At the HSE06 on r2SCAN geometries level, an O atom (bonded to 2 In and 1 Ga; 3.03 Å from the defect) at interstitial H (charge +1; as a hydroxyl; nearest metals In at 2.5 Å, In at 2.7 Å, In at 2.7 Å, Zn at 2.7 Å and Ga at 2.7 Å) in amorphous InGaZnO4 (cooled at 3 K/ps) (remark: such values missed their lab check; a learned potential made the glass) shows a ¹⁷O quadrupole coupling constant (C_Q) of 5.95 MHz.